Simulation summary

With GGA-PBE, we obtain for orthorhombic titanium palladium silicide (TiPdSi2) (Pmc2_1) ((010) in-plane biaxial strain of -2%) a mean atomic volume of 15 Å3/atom.

With PBE0, we obtain for trigonal ordered Ga0.75Al0.25As (P3m1) (uniaxial strain ∥ [0001]: +2.4%) a calculated band gap Eg of 1.9 eV. In the lab, Ga0.75Al0.25As (alloy, F-43m) shows a band gap of 1.81 eV (film, 300 K, direct, reflectivity).

With r²SCAN, we obtain for orthorhombic BaPbHfZrO6 (Pmmm) (uniaxial strain ∥ [010]: -1%) (remark: doubtful) a directionally averaged hole effective mass (harmonic mean) of 0.581 m_0.

Calculations on WTiSSe3 (P3m1) (+3% biaxial strain in the (0001) plane) with PBE+D3(BJ) yield a calculated band gap Eg of 0.0 eV.